Simulation summary

In2VAsO8 in I-4 was studied in TASK, where its directional harmonic mean hole mass ⟨1/mh*⟩⁻¹ equals 1.991 m0 and its median ħω of optical transitions equals 7.762 eV.
SnGe3Te4 in Pmmm (at 0.5 GPa) was studied in DFT-r2SCAN, where its longest center-to-vertex distance in the Ge coordination polyhedron equals 3.046 Å and its dilatation ΔV/V equals -0.948 %.
Ga3In4As4Sb3 in R3m (+2% biaxial strain in the (0001) plane, other dimensions held) was studied in MACE-MPA-0 (machine-learned potential), where its strain-induced change in total energy equals 8.311 meV/atom and its average in-plane normal stress (+ tensile, − compressive) equals 2.146 GPa.
Within DFT (LDA), CV2 in P-3m1 (-1.2% uniaxial strain along [0001]) is found to have a computed band gap of 0.00 eV. In experiments on unstrained VC0.5 (alloy, orthorhombic, Pbcn), the band gap is 0 eV (a metal, no gap).